First-principles data

Compound  Symmetry  Functional  Result
intermetallic Nb<sub>3</sub>WMo<sub>8</sub>  Immm  r2SCAN meta-GGA  wavelength at the reflectance minimum 560 nm; reflectivity at the dip wavelength 56 %
La<sub>3</sub>O<sub>2</sub>F<sub>5</sub>  Pnma  r2SCAN shifted to the HSE06 gap  photon energy hν at the 1 per micron onset of direct absorption 7.05 eV; calculated blueshift of the absorption onset from the bandgap 0.03 eV; photon energy hν at the 10 per micron onset of direct absorption 7.27 eV; α<sub>dir</sub>(589 nm) 0.00 per μm; limiting efficiency of a 0.5-micrometre-thick solar cell based on the direct absorption spectrum 0.0 %
GaScCa₂Se₅  Cmc2₁  r2SCAN meta-GGA  main component V<sub>zz</sub> of the EFG tensor at Sc 0.56 ×10²¹ V/m²; EFG asymmetry parameter η at the Sc site 0.51; magnitude of the Sc quadrupole coupling constant 2.97 MHz; highest zero-field quadrupole resonance frequency of the Sc nuclei 0.618 MHz; main component V<sub>zz</sub> of the EFG tensor at Ga -4.58 ×10²¹ V/m²; EFG asymmetry parameter η at the Ga site 0.74
intermetallic Mg<sub>2</sub>RhIn  P6<sub>3</sub>/mmc  r2SCAN meta-GGA  main component V<sub>zz</sub> of the EFG tensor at Mg -0.73 ×10²¹ V/m²; EFG asymmetry parameter η at the Mg site 0.00; magnitude of the Mg quadrupole coupling constant 3.52 MHz; highest zero-field quadrupole resonance frequency of the Mg nuclei 1.06 MHz; main component V<sub>zz</sub> of the EFG tensor at Rh 2.47 ×10²¹ V/m²; EFG asymmetry parameter η at the Rh site 0.00
Mn2Pd4InSn  R-3m  r2SCAN meta-GGA  mean atomic volume 16 Å³/atom
lanthanum nickel tin germanide (La<sub>2</sub>Ni<sub>3</sub>SnGe<sub>4</sub>)  P-4m2  r2SCAN meta-GGA  optical dielectric constant (real part, 633 nm) 1.2; imaginary part of the dielectric function at 633 nm 20
ZrCuSiAs  P4/nmm  r2SCAN meta-GGA  imaginary dielectric function ε<sub>2</sub> (interband only) at 0.5 eV 30; imaginary dielectric function ε<sub>2</sub> (interband only) at 0.75 eV 30; imaginary dielectric function ε<sub>2</sub> (interband only) at 1 eV 23; imaginary dielectric function ε<sub>2</sub> (interband only) at 1.25 eV 21; imaginary dielectric function ε<sub>2</sub> (interband only) at 1.5 eV 20; imaginary dielectric function ε<sub>2</sub> (interband only) at 2 eV 18
intermetallic Mg<sub>2</sub>PdZn<sub>3</sub>  R-3m  r2SCAN meta-GGA  bulk resistivity times mean free path along the axis where the product is largest 15.4 ×10⁻¹⁶ Ω m²
intermetallic CeTh<sub>3</sub>Bi<sub>4</sub>  Cmmm  r2SCAN+rVV10  local magnetic moment on Ce 1.09 μ_B
manganese tin ruthenium oxide (MnSnRuO<sub>6</sub>)  P4<sub>2</sub>nm  r2SCAN+U  main component V<sub>zz</sub> of the EFG tensor at Mn -2.98 ×10²¹ V/m²; EFG asymmetry parameter η at the Mn site 0.79; magnitude of the Mn quadrupole coupling constant 23.7 MHz; highest zero-field quadrupole resonance frequency of the Mn nuclei 6.50 MHz; main component V<sub>zz</sub> of the EFG tensor at Sn -5.23 ×10²¹ V/m²; EFG asymmetry parameter η at the Sn site 0.96
iron palladium antimonide (Fe<sub>3</sub>PdSb<sub>8</sub>)  P2/m  r2SCAN meta-GGA  bulk modulus 84 GPa
bismuth gallium zirconium oxide (BiGaZrO<sub>5</sub>)  C2/c  r2SCAN shifted to the HSE06 gap  long-wavelength refractive index 2.19; clamped-ion dielectric permittivity ε(∞) 4.78; real refractive index (589 nm) 2.27; Δn(λ → ∞) 0.088; birefringence Δn at 589 nm 0.088; V-number 20
ZnInF<sub>5</sub>·7H<sub>2</sub>O  P-1  r2SCAN+rVV10  mean atomic volume 9 Å³/atom
NpICl<sub>3</sub>  P2<sub>1</sub>/m  r2SCAN+rVV10  m<sub>h</sub>* along b 1.4 mₑ; hole eff. mass (a direction) 5.3 mₑ; effective hole mass along the ab-plane normal 34 mₑ
C8H4MnO4  P2/c  r2SCAN+rVV10  ΔH<sub>f</sub> -0.6 eV atom⁻¹
zirconium titanium silicide (Zr<sub>2</sub>TiSi<sub>2</sub>)  P4/mbm  r2SCAN meta-GGA  bulk resistivity times mean free path along the axis where the product is largest 40.2 ×10⁻¹⁶ Ω m²